Crystal, Symmetry, Case, Method, net spin moment [Bohr magnetons per atom], lab value
ZrFe4Au, F-43m, "-1.5% biaxial strain in the (001) plane, other dimensions held", DFT-HSE06, 1.68, -
VMn3Sn2C2, No. 156, -, DFT-PBEsol, 0.70, -
NbCoPdSi2, No. 119, -, r2SCAN+SOC, 0.24, -
CdNiC2O6, No. 148, ε_biax = +1% in the (0001) plane, DFT-r2SCAN, 0.20, -
Cu2MnGeS2Te2, Fmm2, -, TASK, 0.62, -
LaIrCoO6, No. 149, -, DFT-r2SCAN, 0.33, -
WVS3Te, No. 156, -, SCAN+rVV10, 0.15, -
MnGaGe, No. 129, uniaxial strain ε = -1.6% along [100], LDA+SOC, 0.67, "unstrained MnGaGe (Cu2Sb type, P4/nmm): saturation moment per atom 0.553 μB"